First-principles data

We ran r²SCAN on RbCdVSe4 (I-4) and found that its electronic permittivity is 5.99.
We ran r²SCAN on KReO4 (C2/m) and found that its electronic permittivity is 2.61, its lowest optical vibration at Γ is 35 cm⁻¹ and its highest vibration at Γ, with the longitudinal shift is 1009 cm⁻¹.
We ran r²SCAN on orthorhombic TiO₂ (Cmmm, No. 65) and found that its electronic permittivity is 6.59, its lowest optical vibration is -365 cm⁻¹, its highest vibration at Γ, with the longitudinal shift is 872 cm⁻¹, its largest principal refractive index is 2.70 and its largest principal Born charge of Ti is 10.09 e. Measurements on TiO2 (rutile, P42/mnm) find an electronic permittivity of 7.37 (weighted mean over directions).
We ran r²SCAN on trigonal Hg₂W₂TeSe₃ (P3m1, No. 156) and found that its electronic permittivity is 14.37.
When triclinic LaTe₂O₅Cl (P-1, No. 2) is calculated with r²SCAN, the electronic permittivity is 4.22.
When tetragonal Na₂CaSnTe₄ (I-42m, No. 121) is calculated with r²SCAN, the electronic permittivity is 7.42.
We ran r²SCAN on LiCa4(BO3)3 (Cc) and found that its electronic permittivity is 2.91, its lowest optical vibration is 92 cm⁻¹, its highest vibration at Γ, with the longitudinal shift is 1380 cm⁻¹ and its polar coupling factor 1/ε∞ − 1/ε0 is 0.240.
When BaSrTiO4 (I4mm) is calculated with r²SCAN, the electronic permittivity is 4.66, the lowest optical vibration at Γ is 47 cm⁻¹, the highest vibration at Γ, with the longitudinal shift is 657 cm⁻¹ and the lowest polar vibration is 47 cm⁻¹.
We ran PBEsol on K2Pd3O4 (R-3m) and found that its electronic permittivity is 4.88, its lowest optical vibration at Γ is 44 cm⁻¹, its highest vibration at Γ, with the longitudinal shift is 569 cm⁻¹ and its frequency of K in step with its own copies is 100 cm⁻¹.
We ran HSE06 on monoclinic Hg₂SO₄ (C2, No. 5) and found that its electronic permittivity is 3.32, its lowest optical vibration at Γ is 26 cm⁻¹ and its highest vibration at Γ, with the longitudinal shift is 1242 cm⁻¹.
When cubic K₂LiGaF₆ (Fm-3m, No. 225) is calculated with r²SCAN, the electronic permittivity is 2.10, the lowest optical vibration is 104 cm⁻¹, the highest vibration at Γ, with the longitudinal shift is 542 cm⁻¹ and the polar coupling factor 1/ε∞ − 1/ε0 is 0.338.
We ran r²SCAN on monoclinic PtHf₂N₂Br₄ (C2/m, No. 12) and found that its electronic permittivity is 4.86.